DFT results

- tetragonal (P42/nmc) phase of ZrO2 doped with Ni on 6.25% of cation sites, with 3.12% of the O sites vacant for charge compensation, unstressed, disorder represented by a single Zr30Ni2O62 quasirandom cell: HSE06 (remark: not checked against measurements; the tetragonal cell is distorted, and is tetragonal only on average) average high-frequency dielectric constant ε_∞ 4.65
- gallium-doped Hf0.5Zr0.5O2, monoclinic P21/c polymorph, 12.5% cation-site substitution, 3.12% of O sites vacant as compensation, unstressed, disorder represented by a single Hf14Zr14Ga4O62 quasirandom cell: LDA (remark: not checked against measurements) average high-frequency dielectric constant ε_∞ 4.99
- t-phase ZrO2 (space group P42/nmc), polar-phase (111) in-plane lattice, ε_∥ = 0%, this phase in its lowest-energy epitaxial orientation: r2SCAN+rVV10 (remark: not checked against measurements) average high-frequency dielectric constant ε_∞ 5.10
- yttrium–titanium co-doped tetragonal ZrO2 (P42/nmc), on 6.25% and 3.12% of cation sites respectively, with 1.56% of O sites vacant as compensation, unstressed, disorder represented by a single Zr29Y2TiO63 quasirandom cell: LDA (remark: not checked against measurements) average high-frequency dielectric constant ε_∞ 5.53
- tetragonal (P42/nmc) ZrO2 with Ce on 6.25% of the cation sites, the dopants occupying adjacent cation planes in turn, normal to the b axis of the polar phase, Zr30Ce2O64 periodic cell, no epitaxial constraint, relaxed lattice: r2SCAN+rVV10 (remark: not checked against measurements) average high-frequency dielectric constant ε_∞ 5.23
- Sc-Ta co-doped m-Hf0.5Zr0.5O2 (P21/c), 6.25 cat% Sc and 6.25 cat% Ta, unstressed, disorder represented by a single Hf14Zr14Sc2Ta2O64 quasirandom cell: r2SCAN (remark: not checked against measurements) average high-frequency dielectric constant ε_∞ 4.75
- La,W-codoped polar orthorhombic Hf0.5Zr0.5O2 (Pca2₁) with 12.5% La and 6.25% W on the cation sites, unstressed, disorder represented by a single Hf13Zr13La4W2O64 quasirandom cell: r2SCAN (remark: not checked against measurements) average high-frequency dielectric constant ε_∞ 4.89
- ZrO2:Mg (Pca2₁, 6.25% cation-site substitution, 3.12% of O sites vacant for charge balance), (001) film, equibiaxial strain +2%, one SQS realization, cell contents Zr30Mg2O62: r2SCAN+rVV10 (remark: not checked against measurements) average high-frequency dielectric constant ε_∞ 4.87
- ZrO2 in the tetragonal P42/nmc phase with 6.25% germanium substitution on the cation sublattice, epitaxially strained to the (001) plane of the polar phase at 0% biaxial strain, in its own lowest-energy orientation, single Zr30Ge2O64 SQS: PBEsol (remark: not checked against measurements) average high-frequency dielectric constant ε_∞ 5.45
- tetragonal (P42/nmc) Hf0.5Zr0.5O2 with uncompensated O vacancies on 3.12% of the O sites, epitaxially strained to the (111) plane of the polar phase at +2% biaxial strain, in its own lowest-energy orientation, single Hf16Zr16O62 SQS: r2SCAN+rVV10 (remark: not checked against measurements; the tetragonal cell is distorted, and is tetragonal only on average) average high-frequency dielectric constant ε_∞ 5.28
- tetragonal (P42/nmc) phase of HfO2 doped with Ca on 3.12% of cation sites, with 1.56% of the O sites vacant for charge compensation, epitaxially strained to the (001) plane of the polar phase at -2% biaxial strain, in its own lowest-energy orientation, single Hf31CaO63 SQS: PBEsol (remark: not checked against measurements) average high-frequency dielectric constant ε_∞ 5.14
- tetragonal (P42/nmc) phase of Hf0.5Zr0.5O2 doped with La on 18.8% of cation sites, with 4.69% of the O sites vacant for charge compensation, unstressed, disorder represented by a single Hf13Zr13La6O61 quasirandom cell: r2SCAN+rVV10 (remark: not checked against measurements; the tetragonal cell is distorted, and is tetragonal only on average; nearer to cubic than to tetragonal) average high-frequency dielectric constant ε_∞ 4.80